Calculated properties

Li2InPb (space group Fm-3m), +3% biaxial strain in the (001) plane by DFT-PBEsol (remark: doubtful: the k-mesh, or the interpolation on it, may be too coarse) => average DOS within approximately ±0.2 eV of the Fermi level 0.369 states/eV per atom, avg. Fermi velocity vF 10.22 10⁵ m/s
Sr6CGeO2 (space group Imm2) by BLYP+D3(BJ) => enthalpy of formation -1.5 eV atom⁻¹